When a 2D sheet of SnGaSbTe₄ is calculated with HSE03 (remark: doubtful: the step to a band edge, which was taken from another method's bands, may not hold here), the work function is 5.01 eV.
When BaFe₂TiO₆ [R3] is calculated with hybrid DFT (HSE06), the theoretical band gap is 3.06 eV.
When ScBi [Fm-3m] (at 16 GPa) is calculated with DFT-LDA, the density of states within about 0.2 eV of the Fermi level is 0.184 states/eV per atom and the mean Fermi velocity is 7.454 10⁵ m/s.
We ran PET-MAD-S 1.6 (machine-learned potential) on ordered Sn₀.₁₂₅Ge₀.₁₂₅Si₀.₇₅ [R3m] (at a pressure of 1 GPa) and found that its lowest optical phonon at the zone centre (negative if imaginary) is 98.49 cm⁻¹.
We ran DFT (PBEsol) on PbZnSnSe₄ [I4̄] (uniaxially strained by +1% along [001]) and found that its energy relative to the unstrained cell is 0.158 meV/atom and its uniaxial stress, positive in tension is 0.211 GPa.
We ran r²SCAN+D3(BJ) on ordered HgS₀.₇₅Te₀.₂₅ [P3m1] (remark: without LO-TO splitting) and found that its top optical phonon is 277 cm-1.
When CuCo7 [P4/mmm] (-0.5% biaxial strain in the (001) plane) is calculated with DFT (PBE), the net moment is 1.41 μB/atom.
When LiCoOSe [R3m] is calculated with DFT (PBEsol), the elastic constant C13 is 18.13 GPa, the elastic constant C33 is 50.81 GPa, the elastic constant C44 is 2.70 GPa and the Poisson's ratio (Hill average) is 0.339.
We ran PET-OMat-S (machine-learned potential) on ordered AlP₀.₂₅As₀.₅Sb₀.₂₅ [Amm2] and found that its energy of formation is -0.39 eV/atom.
When 4H-SiC [P63mc] (at 6 GPa) is calculated with DFT (PBEsol), the lowest optical phonon at the zone centre (negative if imaginary) is 188.4 cm⁻¹ and the mean electronic relative permittivity is 7.092. Measurements on SiC (4H, P63mc) at ambient pressure find an electronic permittivity of 6.78 (along c).
We ran DFT (PBEsol) on Ni₃PtSi₄ [Pm] (uniaxially strained by -2.4% along [001]) and found that its volume is 12.5 Å³/atom.
When ordered CaMg₁.₇₅Zn₀.₂₅ [Amm2] is calculated with rSCAN (remark: doubtful: it includes the strain energy of another functional's geometry), the energy of formation is -0.13 eV/atom.